Calculations on a (100) slab of ZrCo2Si2 (space group I4/mmm) (7.4-Å-thick slab) with rev-vdW-DF2 (remark: doubtful: it includes the strain energy of another functional's geometry) yield a surface energy γ of 2.86 J/m2.
With DFT-LDA, we obtain for a (11-20) slab of ordered Ga0.8Al0.2P (space group R3m) (5.8-Å-thick slab) (remark: doubtful: it includes the strain energy of another functional's geometry) a surface energy γ of 1.10 J/m2.
With GGA-PBEsol, we obtain for the (10-10) surface of Cd5MgS5Se (space group P31m) (6.2 Å film) a surface energy γ of 0.42 J/m2.
Calculations on the (11-20) surface of InAlAsSb (space group R3m) (6.5 Å film) with optB88-vdW (remark: doubtful: it includes the strain energy of another functional's geometry) yield a surface energy γ of 0.53 J/m2.
With PET-OMAD-S (machine-learned potential), we obtain for a (11-20) slab of GeSiCSn (space group R3m) (5.6-Å-thick slab) a surface energy γ of 1.23 J/m2.
With revPBE, we obtain for a (100) slab of Ag3Pd (space group I4/mmm) (6.2-Å-thick slab) (remark: doubtful: it includes the strain energy of another functional's geometry) a surface energy γ of 0.82 J/m2.
Calculations on a (110) slab of chalcopyrite CuBS2 (7.0-Å-thick slab) with GGA-PBEsol yield a surface energy γ of 0.43 J/m2.
With GGA-PBEsol, we obtain for a (11-20) slab of Al2NP (space group R3m) (3.4-Å-thick slab) a surface energy γ of 0.53 J/m2.